1. AlB3SbAs3 (Cm): r²SCAN average nearest-neighbor distance around As (CN = 4) 2.216 Å, average nearest-neighbor distance around Sb (CN = 4) 2.311 Å